First-principles data

Formula	Symmetry	Case	experiment	Functional	Remark	Result
rhombohedral GaTe	R3m	two-dimensional crystal, 2L	GaTe (C2/m): ionisation energy 4.95 eV	HSE06@PBE	doubtful	ionization potential (IP) 5.16 eV
Li2NbOsO6	R-3	Sb substituting for Nb, 1 in 4	-	SevenNet-0 (machine-learned potential)	-	ΔE_sub 4.19 eV
Janus SnSSe	-	two-dimensional crystal, 1L	-	DFT-LDA	doubtful: it includes the strain energy of another functional's geometry	formation energy per atom -0.35 eV atom⁻¹
tetragonal AgInS₂	-	(110) facet, 6.3 Å thick film	-	HSE06@PBE	-	CBM depth below vacuum 4.08 eV
trigonal CaAl₂PbSi	P3m1	(112̄0) facet, 8.7 Å thick film	-	PBE+D3(BJ)	-	CBM depth below vacuum 3.50 eV
Al8Se5S3	Pm	Cd substituting for Al (site 7 of 8), 1 in 16	-	r²SCAN+rVV10	-	calculated widest gap in the density of states around E_F 1.150 eV; calculated energy gap between occupied and unoccupied states 0.000 eV
rhombohedral MoSTe	R3m	-	-	HSE06@PBE	-	calculated smallest direct gap 1.831 eV
tetragonal FeAg	P4/mmm	-	-	EAM (force field)	doubtful: the cell and its end members may not have kept one structure	mixing energy relative to Ag and Fe in the Fm3̄m structure -6.801 meV/atom
Zn4S3Se	P3m1	(11-20) surface, 5.7 Å film	-	PBE+D3	-	ionization potential (IP) 6.09 eV
hexagonal LuAuGe	P6₃mc	-	-	DFT-LDA	-	calculated E_gap 0.00 eV
monoclinic ScAl₇N₈	Cm	-	-	r²SCAN+rVV10	-	calculated widest gap in the density of states around E_F 4.600 eV; calculated energy gap between occupied and unoccupied states 4.600 eV
RbK5F6	C2/m	-	-	DFT (r2SCAN)	-	ΔE_mix vs. Fm3̄m KF and Fm3̄m RbF 4.216 meV/atom
KZnBi	P4/nmm	neutral Zn vacancy, 24-atom cell	-	DFT (r2SCAN)	-	average outward displacement of the defect's nearest neighbors -0.029 Å; max. displacement of host atoms 0.107 Å
cubic In₃GaP₄	P4̄3m	neutral point defect Oᵢ, 32-atom supercell, elemental reference states	-	DFT (PBEsol)	-	E_form -1.57 eV
monoclinic WNbSi₄	C2/m	-	-	DFT (r2SCAN)	-	density of states within about 0.4 eV of the Fermi energy 0.252 states/eV per atom
zinc-blende GaSb	F-43m	neutral Ga interstitial, 32-atom cell, Sb-rich	-	DFT (PBE)	doubtful	E_form 1.45 eV
Ni3Cu	I4/mmm	(100) surface, 7.1 Å film	-	DFT (PBE)	-	work function 4.81 eV
tetragonal Li₂ScInO₄	I4̄m2	(100) facet, 8.5 Å thick film	-	DFT (PBEsol)	-	mean nearest-neighbour (NN) spacing 2.091 Å; film thickness measured between the outermost atomic centers 6.679 Å; minimum nearest-neighbour distance 2.002 Å
WMo	Cmme	neutral H interstitial, 36-atom cell	-	DFT (PBEsol)	-	max. displacement of host atoms 0.072 Å
monoclinic WMoSe₄	Cm	two-dimensional crystal, 2L	-	PBE0@PBE	doubtful	ionization potential (IP) 5.57 eV
cubic Li₄Zn₃CdAs₄	P4̄3m	-	-	PET-OMAD-S (machine-learned potential)	-	bulk modulus K 56 GPa
trigonal WMoN₂	P3m1	(112̄0) facet, 7.0 Å thick film	-	DFT-LDA	-	work function 4.71 eV
tetragonal Pb₄SSe₃	P4/mmm	(110) facet, 12.1 Å thick film	-	hybrid DFT (HSE06)	doubtful: the k-points may have missed a band edge, or a crossing of bands	calculated E_gap 1.60 eV
trigonal NbW₂CN₂	P3m1	neutral point defect C_{N} (next to 3 Nb and 3 W), 24-site supercell	-	DFT (PBE)	-	average outward displacement of the defect's nearest neighbors -0.006 Å; max. displacement of host atoms 0.011 Å